C8H6O2 in P21/c; r2SCAN+rVV10; E above hull: 256 meV atom⁻¹; cohesive energy: 5.27 eV atom⁻¹; density: 1.50 g/cm³
La2CrO2Se2 in P-1; r2SCAN meta-GGA; E above hull: 7 meV atom⁻¹; cohesive energy: 5.80 eV atom⁻¹; density: 6.12 g/cm³